Computed values

Q: What does r²SCAN give for the (10-1) Ni7PtSi8 surface in #2 (NM calculation)?
A: The surface energy per unit area is 1.9 J m⁻².